Simulation summary

Crystal; Space group; Method; Polarised reflectance contrast ΔR at 555 nm [points]
palladium aluminum oxide PdAlO2; R-3m; r2SCAN meta-GGA; 8